DFT results

Calculations on the etch step (*O)2SiF2 + HF(g) → (*O)SiF3 + *OH (HF breaking the Si-O back bond; once the site has reacted with 1 HF) on non-crystalline SiO2 with free OH at an areal density of 1.4 nm⁻² (reacting Si: initial d(Si-F) = 1.58, 1.58 Å, d(Si-O) = 1.59, 1.60 Å, 1.60 Å bond broken, 1.45 nm² supercell) with r²SCAN+rVV10 (remark: one patch of a glass that a learned potential made; one site of one small amorphous model; the surface is metastable, as it has a lower form) yield a Si-F distance at the transition state (a bond that the reaction forms) of 1.90 Å, a O-H distance at the transition state (a bond that the reaction forms) of 1.16 Å, a scissile F–H bond length in the transition structure of 1.21 angstrom, a scissile Si–O bond length in the transition structure of 1.73 angstrom and a lower bound on the wavenumber of the unstable (imaginary) mode at the TS of 776 cm-1.